With HSE06 on r²SCAN geometries, we obtain for the nearest metal to an H on metal at an O vacancy holding one H (charge +1) in amorphous 1:2:1 indium-gallium-zinc oxide (remark: such values missed their lab check; a learned potential made the glass; some sites include a lasting rearrangement of the glass) a size of the quadrupole coupling C_Q of ⁷¹Ga (highest of 18 sites where that is Ga) of 33.5 MHz, a scatter (1σ) of the size of the quadrupole coupling C_Q of ⁷¹Ga (over 18 sites where that is Ga) of 8.5 MHz, a size of the quadrupole coupling C_Q of ⁷¹Ga (mean over the 15 sites where it's bonded to 3 O and 1 H) of 22.0 MHz and a size of the quadrupole coupling C_Q of ⁷¹Ga (mean over the 3 sites where it's bonded to 4 O and 1 H) of 18.9 MHz.
Calculations on the nearest metal to an H on metal at an O vacancy holding one H (charge -1; with two electrons trapped on metals) in amorphous InGaZnO4 with HSE06 on r²SCAN geometries (remark: such values missed their lab check; a learned potential made the glass; most sites may ionize in a larger cell; some sites aren't minima in HSE06; some sites include a lasting rearrangement of the glass; most sites are probably less stable than at charge +1) yield a size of the quadrupole coupling C_Q of ⁷¹Ga (mean over 24 sites where that is Ga) of 20.9 MHz, a size of the quadrupole coupling C_Q of ⁷¹Ga (lowest of 24 sites where that is Ga) of 8.1 MHz, a size of the quadrupole coupling C_Q of ⁷¹Ga (highest of 24 sites where that is Ga) of 37.0 MHz, a scatter (1σ) of the size of the quadrupole coupling C_Q of ⁷¹Ga (over 24 sites where that is Ga) of 8.1 MHz, a size of the quadrupole coupling C_Q of ⁷¹Ga (mean over the 13 sites where it's bonded to 3 O and 1 H) of 21.5 MHz and a size of the quadrupole coupling C_Q of ⁷¹Ga (mean over the 10 sites where it's bonded to 4 O and 1 H) of 20.4 MHz.
Calculations on the nearest metal to an H on metal at an O vacancy holding one H (charge -1; with two electrons trapped on metals) in amorphous Ga-Zn oxide (Ga:Zn = 5:1) with LAK on r²SCAN geometries (remark: such values missed their lab check; a learned potential made the glass; some sites include a lasting rearrangement of the glass) yield a size of the quadrupole coupling C_Q of ⁷¹Ga (mean over 21 sites where that is Ga) of 21.3 MHz, a size of the quadrupole coupling C_Q of ⁷¹Ga (lowest of 21 sites where that is Ga) of 6.2 MHz, a size of the quadrupole coupling C_Q of ⁷¹Ga (highest of 21 sites where that is Ga) of 37.2 MHz, a scatter (1σ) of the size of the quadrupole coupling C_Q of ⁷¹Ga (over 21 sites where that is Ga) of 7.9 MHz, a size of the quadrupole coupling C_Q of ⁷¹Ga (mean over the 12 sites where it's bonded to 3 O and 1 H) of 21.7 MHz and a size of the quadrupole coupling C_Q of ⁷¹Ga (mean over the 9 sites where it's bonded to 4 O and 1 H) of 20.7 MHz.
Calculations on the nearest metal to an H on metal at an O vacancy holding two H (charge 0) in amorphous 1:3:6 indium-gallium-zinc oxide with r2SCAN meta-GGA (remark: such values missed their lab check; a learned potential made the glass; some sites include a lasting rearrangement of the glass) yield a size of the quadrupole coupling C_Q of ⁷¹Ga (mean over 7 sites where that is Ga) of 18.7 MHz, a size of the quadrupole coupling C_Q of ⁷¹Ga (lowest of 7 sites where that is Ga) of 8.4 MHz, a size of the quadrupole coupling C_Q of ⁷¹Ga (highest of 7 sites where that is Ga) of 30.8 MHz and a scatter (1σ) of the size of the quadrupole coupling C_Q of ⁷¹Ga (over 7 sites where that is Ga) of 8.2 MHz.